* U2OsAl3 [P63/mmc]: HSE06 hybrid DFT DOS near EF (about ±0.4 eV) 0.508 states/eV per atom, spin polarisation of the electronic states near the Fermi level 44.16 %, largest atomic spin magnetic moment 2.391 μ_B
* CaS2O6, Na substituting for Ca in a sheet, 1 in 4: r²SCAN+D3(BJ) work function φ 8.1 eV
* Mn3Fe, (0001) surface slab, about 12 Å thick ({0001} on the underlying hexagonal axes), with Sn for the outermost Fe: HSE06 hybrid DFT work function φ 4.4 eV
* Ti4Pd5Zn [P4/mmm], neutral Ti vacancy (site 2 of 2), 40-atom cell: BEEF-vdW DOS near EF (about ±0.4 eV) 1.036 states/eV per atom